| crystal | symmetry | case | theory | bulk modulus [GPa] | expt. |
|---|---|---|---|---|---|
| BaRa₃Si₂O₄ | Pmn2₁ | - | r2SCAN | 41 | - |
| CuYS₂ | Pnma | - | r2SCAN+rVV10 | 80 | - |
| TlCdCl3 | Pnma | - | r2SCAN | 25 | - |
| TcSb | P6₃/mmc | - | r2SCAN | 159 | - |
| Ca₂SiB₇ | Cmmm | - | r2SCAN | 134 | - |
| cryolite-type AlNa₃H₆ | - | - | r2SCAN | 33 | - |
| MnO₂ | P-3 | - | r2SCAN+U | 143 | MnO2 (phase not stated): bulk modulus = 340 GPa (polycrystal, adiabatic, Birch-Murnaghan fit, initial density 4.31 g/cm3, shock-wave Hugoniot) |
| Ni₈As | I4/mmm | without spin polarization | PBE | 195 | - |
| HfZrO2F4 | C2 | - | r2SCAN | 139 | - |
| B2 InY | Pm-3m | - | r2SCAN | 61 | - |
| ScCo2B2 | I4/mmm | - | r2SCAN | 184 | - |
| MgPbGe₂O₆ | C2/c | - | r2SCAN+rVV10 | 110 | - |
| GaScCl₂F₄ | P1 | without spin polarization | r2SCAN+U | 49 | - |
| CrTiGe | P-62m | - | r2SCAN | 119 | - |
| SnCuTi | P6₃/mmc | - | r2SCAN | 125 | - |
| SnNiAc | Pnma | without spin polarization | r2SCAN | 64 | - |